{"compound": "BaSrPt2Sb6", "space_group": "#38", "method": "DFT-r2SCAN", "N(E) within ~0.4 eV of EF [states/eV per atom]": 0.457}
{"compound": "TiSe2 (titanium(IV) selenide)", "system": "Sb substitutional on Ti in a sheet, in-plane strain εxx = εyy = +3%, 14.3% Sb", "method": "DFT-PBEsol", "N(E) within ~0.4 eV of EF [states/eV per atom]": 0.252}
{"compound": "LiZr2Sb3", "space_group": "#115", "method": "DFT (LDA)", "N(E) within ~0.4 eV of EF [states/eV per atom]": 0.527}
{"compound": "Fe2B (iron hemiboride)", "space_group": "#140", "system": "C substitutional on B, 25% C-doped", "method": "WC", "N(E) within ~0.4 eV of EF [states/eV per atom]": 0.758, "electron spin polarization in an energy window around EF [%]": -22.53, "M_tot per cell [μB]": 15.08, "largest single-site spin moment (m_max) [μB]": 1.971}
{"compound": "Hf2CuAl3", "space_group": "#166", "method": "DFT-r2SCAN", "N(E) within ~0.4 eV of EF [states/eV per atom]": 0.621}
{"compound": "TiNi5", "space_group": "#216", "system": "neutral antisite Ni on the Ti sublattice, 24-atom host supercell", "method": "DFT-r2SCAN", "N(E) within ~0.4 eV of EF [states/eV per atom]": 1.250}
{"compound": "Ag (metallic silver)", "method": "DFT-PBE", "N(E) within ~0.4 eV of EF [states/eV per atom]": 0.291, "Voigt–Reuss–Hill shear modulus [GPa]": 27.22, "Young's modulus (Voigt–Reuss–Hill average) [GPa]": 74.00, "elastic tensor component C11 [GPa]": 104.1, "elastic tensor component C12 [GPa]": 79.56, "elastic tensor component C44 [GPa]": 46.03, "measured": "shear modulus 30.3 GPa (293 K, isotropic aggregate), Young's modulus 78 GPa (approximate), C11 123 GPa, C12 89.7 GPa (single crystal, 293 K, isothermal), C44 46 GPa (single crystal, 300 K)"}
{"compound": "Hf2Ti2CN3", "space_group": "R-3m", "method": "DFT-PBEsol", "N(E) within ~0.4 eV of EF [states/eV per atom]": 0.313}
{"compound": "Pd2GeSi", "space_group": "Pmc21", "method": "DFT-PBEsol", "N(E) within ~0.4 eV of EF [states/eV per atom]": 0.278}
{"compound": "ZrTi3Si8", "space_group": "#38", "system": "neutral antisite Ti on the Si sublattice (next to 4 Si, 2 Ti and 2 Zr), 36-atom host supercell", "method": "vdW-DF-C09", "N(E) within ~0.4 eV of EF [states/eV per atom]": 0.386}
{"compound": "IrPt2PdSi4", "space_group": "#6", "method": "DFT-PBE", "N(E) within ~0.4 eV of EF [states/eV per atom]": 0.236}
{"compound": "AuSb2 (gold diantimonide)", "space_group": "#205", "method": "DFT-r2SCAN", "N(E) within ~0.4 eV of EF [states/eV per atom]": 0.403}
{"compound": "Ti2WSi2Ge4", "space_group": "#5", "method": "LAK", "N(E) within ~0.4 eV of EF [states/eV per atom]": 0.294}
{"compound": "MoSi3C4", "space_group": "#156", "system": "neutral Si vacancy defect (site 3 of 3), 32-atom host supercell", "method": "DFT-PBEsol", "N(E) within ~0.4 eV of EF [states/eV per atom]": 0.277}
{"compound": "NbZrN2", "space_group": "#187", "system": "C substitutional on N, substituted fraction x = 1/18", "method": "DFT-PBEsol", "N(E) within ~0.4 eV of EF [states/eV per atom]": 0.379}
{"compound": "GeSSe", "space_group": "P3m1", "method": "DFT (LDA)", "N(E) within ~0.4 eV of EF [states/eV per atom]": 0.252}
{"compound": "AlB2-type hafnium diboride", "space_group": "#191", "system": "neutral B vacancy defect, 24-atom host supercell", "method": "DFT-PBEsol", "N(E) within ~0.4 eV of EF [states/eV per atom]": 0.240}
{"compound": "Co3NiSi8", "space_group": "#47", "method": "DFT-PBE", "N(E) within ~0.4 eV of EF [states/eV per atom]": 0.271}
{"compound": "Hf3SnSe8", "space_group": "#164", "system": "neutral Hf vacancy defect, 36-atom host supercell", "method": "r2SCAN+D3(BJ)", "N(E) within ~0.4 eV of EF [states/eV per atom]": 0.412}
{"compound": "RuCo3Si4", "space_group": "R3", "system": "Bi substituting for Si (next to 5 Co, 2 Ru and 6 Si), 25% Bi", "method": "DFT-PBEsol", "N(E) within ~0.4 eV of EF [states/eV per atom]": 0.574, "M_tot per cell [μB]": 0.000, "largest single-site spin moment (m_max) [μB]": 0.000}
{"compound": "α-titanium", "space_group": "#194", "system": "neutral Ti interstitial, 36-atom host supercell", "method": "DFT-r2SCAN", "N(E) within ~0.4 eV of EF [states/eV per atom]": 1.073}
{"compound": "LaPt3Si", "space_group": "#6", "method": "DFT-PBE", "N(E) within ~0.4 eV of EF [states/eV per atom]": 0.483}
{"compound": "MnAu2", "space_group": "#139", "system": "Ag substitutional on Au, substituted fraction x = 1/18", "method": "DFT-r2SCAN", "N(E) within ~0.4 eV of EF [states/eV per atom]": 0.327, "electron spin polarization in an energy window around EF [%]": -9.60, "M_tot per cell [μB]": 38.03, "largest single-site spin moment (m_max) [μB]": 4.169}
{"compound": "rock-salt scandium(III) nitride", "space_group": "#225", "system": "Zr substitutional on Sc, substituted fraction x = 1/16", "method": "DFT-PBEsol", "N(E) within ~0.4 eV of EF [states/eV per atom]": 0.069}